Computed values

Calculations on N_S (site 2 of 3) in NbW₂S₃Te₃ (Cm) (sublattice concentration 1/9) with rVV10 yield a DOS within ~0.4 eV of EF of 0.411 states/eV per atom. With v2-sregTM, we obtain for Ge_Si (site 5 of 5) in TaW₄Si₁₀ (I4/mmm) (Ge doping level: 5%) a DOS within ~0.4 eV of EF of 0.178 states/eV per atom.